First-principles data

monoclinic Rb2K3InI6 [C2/m]; r2SCAN+rVV10; calculated least direct gap 3.34 eV; calculated band gap with spin-orbit coupling 3.24 eV
tetragonal Ni2AgAl3 [P4/mmm]; r²SCAN; states at the Fermi level 0.30 per eV per atom